First-principles data

DFT (PBEsol) predicts that the band of the Si-O stretch of O bonded to Ru and Si (mixed with the motion of the slab's own bonds; one mode per cell) at the reacting site after the step O-H* + RuCp2 → O-Ru(C5H5)* + CpH on (101) surface of α-cristobalite SiO2 with 4.9 Q³ silanols/nm² (1.6 nm² cell) (remark: not checked against measurements; the product may have lower forms) has an out-of-plane IR intensity per cell of 160 km/mol.
r2SCAN meta-GGA gives an O atom (neighbours Ga at 1.90 Å (which has 5 O), In at 2.12 Å (5 O), In at 2.17 Å (5 O), In at 2.35 Å (5 O); 3.16 Å from the defect) at an O vacancy (charge +2; the missing O was bonded to 2 In and 2 Zn; nearest metals In at 2.0 Å, Zn at 2.4 Å, In at 2.7 Å, Zn at 2.8 Å and In at 3.4 Å) in amorphous 4:1:1 indium-gallium-zinc oxide (remark: such values missed their lab check; a learned potential made the glass; includes a lasting rearrangement of the glass) an oxygen-17 quadrupolar coupling C_Q of 2.64 MHz and an EFG asymmetry parameter η of 0.33.
transition-state theory on r²SCAN+rVV10 predicts that the ligand transfer F* + SiHCl(CH3)2 → Cl* + SiHF(CH3)2, which hands Cl to a top Al atom (originally bonded to 4 F and 2 O) on amorphous AlOF (a-AlOF) (1.39 nm² cell) (remark: this method missed its lab check on barriers; one site of one small amorphous model; the starting site has a lower form) has a log10 of the gas-surface reaction rate per open site in s⁻¹ at 1 Torr and 150 °C, gas phase as the initial state of -4.8, a log10 of the gas-surface reaction rate per open site in s⁻¹ at 1 Torr and 250 °C, gas phase as the initial state of -3.8, a log10 of the gas-surface reaction rate per open site in s⁻¹ at 1 Torr and 350 °C, gas phase as the initial state of -3.0, a base-10 logarithm of the forward rate constant in s⁻¹ at 150 °C, with the adsorbed state as the initial state of -1.6, a base-10 logarithm of the forward rate constant in s⁻¹ at 250 °C, with the adsorbed state as the initial state of 1.1 and a base-10 logarithm of the forward rate constant in s⁻¹ at 350 °C, with the adsorbed state as the initial state of 2.9.
HISS gives interstitial H near the interface of SiO2 on the polar faces of GaN (0.1 Å into the amorphous SiO2 from interface 2, the N face, (000-1), of GaN against SiO2, bonded to 1 N at charge +1, bonded to 1 Si at charge -1, Fermi level at the VBM of GaN, against H2 molecules) (remark: one site in one model; the H stays a proton, with its electrons on the stack's own atoms; not checked against measurements) a formation energy (q = 0) of 1.28 eV.
HSE06 on r²SCAN+rVV10 geometries gives polar orthorhombic (Pca21) Hf0.5Zr0.5O2 with Ti on 6.25% of the cation sites (stress-free, one quasi-random Hf15Zr15Ti2O64 cell, uniform polarization reversal with the polar and spacer layers swapping roles) (remark: not checked against measurements; may be too low, as this method's own top may lie elsewhere; another path to the same state is lower) an energy barrier for polarization reversal of 27.0 meV per formula unit.
HSE06 on r²SCAN geometries predicts that an In atom (bonded to 5 O; to 6 O without the defect; 3.42 Å from the defect) at interstitial H (charge +1; as a hydroxyl; nearest metals In at 2.6 Å, In at 2.6 Å, In at 2.7 Å, Ga at 2.8 Å and Ga at 2.9 Å) in amorphous 3:1:2 indium-gallium-zinc oxide (remark: such values missed their lab check, which had only other elements; a learned potential made the glass) has a ¹¹⁵In quadrupolar coupling constant C_Q of 232 MHz.
r2SCAN meta-GGA predicts that a pair made of a C substitutional on O and an O vacancy in baddeleyite (zirconium dioxide) (in the lowest form on its migration path) (remark: not checked against measurements) has a relaxation volume in charge state 0 of 5.9 Å^3.
B3LYP-D4/C-PCM gives the second intermediate in the aqueous oxidation of the Ge-Sn bond of GeF3-SnH3 (a cluster model of GeSn) by peracetic acid (3 further explicit waters, etchant at 1 mol/L, multistep oxidation; at this point: with the bond broken and nothing in its place) a d(Ge–Sn) for the bond to the leaving group of 6.853 Å.
ωB97M-V//ωB97X-D3(BJ) predicts that cleavage of the CHF2CF2–F bond in gas-phase C2HF5 (parent molecule: pentafluoroethane) (remark: not checked against measurements) has a D_0 of 5.40 eV.
optB86b-vdW on r²SCAN geometries predicts that Co impurity in molybdenum monocarbide [P-6m2, #187] (rich limits set by the pure elements or spontaneous vacancies, ignoring other compounds) (remark: the same calculation in r2SCAN missed its lab check) has a Q (V_Mo mechanism, equilibrium, Mo-rich, from the most stable site) of 8.74 eV, an activation energy for C-vacancy-mediated diffusion at equilibrium under Mo-rich conditions, referenced to the most stable site of 5.34 eV, an activation energy for Mo-vacancy-mediated diffusion at equilibrium under C-rich conditions, referenced to the most stable site of 8.29 eV and a Q (V_C mechanism, equilibrium, C-rich, from the most stable site) of 6.69 eV.
PBE0-D3(BJ)/SMD//B3LYP-D4 gives the aqueous HF/acetic acid etch step that breaks the Si-O bond of the SiO2 model cluster Si(OH)3-OSi(OH)3 (3 further explicit waters, etchant at 1 mol/L, its parts already together, associative path) (remark: this method missed its lab check) a relative Gibbs energy of the post-reaction complex (25 °C, separated reactants as zero) of -1.1 kJ mol⁻¹.
harmonic transition-state theory on r²SCAN+rVV10//rev-vdW-DF2 gives the elementary step SiCH3* → CH3* + Si* on the Si-terminated (110) surface of Mo3Si (remark: the same calculation in rev-vdW-DF2 missed its lab check on barriers) a log₁₀ of the forward rate constant kf (s⁻¹) at 200 °C of 0.3, a log₁₀ of the forward rate constant kf (s⁻¹) at 300 °C of 2.4, a log₁₀ of the forward rate constant kf (s⁻¹) at 400 °C of 3.8 and a lg(k_rev/s⁻¹) at 300 °C, site-normalised, unit coverages of 3.7.
ωB97M-V//ωB97X-D3(BJ) predicts that the gas-phase dissociation PH2(NEt2)⁺ → PH2⁺ + NEt2 (remark: not checked against measurements) has an energy change on dissociation at 0 K of 4.82 eV.
r²SCAN on HSE06 geometries predicts that interstitial N next to interstitial O in 4H-SiC [P63mc] (4H polytype, charge 0, spin 1/2, about Cs symmetry, nucleus: Si with 1 O at 1.81 Å, 1 N at 1.83 Å and 3 C at 1.88 to 1.92 Å, 1.83 Å from the atom with the most spin) (remark: this charge is never the stable one) has a spin density integrated over the atom's Voronoi cell of 0.001 electrons.
CCSD(T)//ωB97X-D3(BJ) gives the gas-phase dissociative electron attachment e⁻ + Ta(NEtMe) → Ta⁻ + NEtMe (remark: not checked against measurements; an atom's spin-orbit lowering may be too small) a thermodynamic energy threshold E_thr at 0 K of 3.56 eV.
LAK on r²SCAN geometries predicts that an O atom (neighbours Ga at 1.85 Å (which has 4 O), Ga at 1.89 Å (4 O), In at 2.15 Å (6 O); 2.51 Å from the defect) at an O vacancy (charge +2; the missing O was bonded to 2 Ga and 1 Zn; nearest metals Zn at 1.6 Å, Ga at 2.3 Å, Ga at 2.3 Å, Ga at 2.6 Å and Ga at 3.2 Å) in am-InGaZnO4 (remark: such values missed their lab check; a learned potential made the glass) has an oxygen-17 quadrupolar coupling C_Q of 4.03 MHz and an EFG asymmetry parameter η of 0.51.